Simulation summary

pristine (0001) facet of α-phase Al$_{2}$O$_{3}$, surface Al atom (bonded to 3 O, and to Cl of the adsorbate; 0.4 Å above the adsorbate-free surface's top heavy atom; one of 3 alike) beside intact adsorbed AlCl3, surface concentration Γ = 0.73 nm⁻² by HSE06 ΔSCF on r²SCAN+rVV10 geometries (remark: its lab check passed, but had no case like this; its calibration, in a metal, may not carry over) => Al 2p3/2 core-level binding energy (CLBE, from the surface's pre-adsorption vacuum level, aligned to one measured peak) 79.06 eV
bare RuAl (110) substrate, surface Al atom (bonded to 6 Ru and 3 Al, and to 2 C and Co of the adsorbate; 0.2 Å below the adsorbate-free surface's top heavy atom) beside intact adsorbed dicobalt hexacarbonyl tert-butylacetylene, surface concentration Γ = 1.00 nm⁻² by r²SCAN ΔSCF on r²SCAN+rVV10 geometries (remark: its lab check passed, but had no case like this; its calibration, in a metal, may not carry over; at best metastable, as a reacted form is lower) => Al 2p3/2 XPS peak position on a Fermi-referenced binding-energy scale calibrated with one measured line 72.32 eV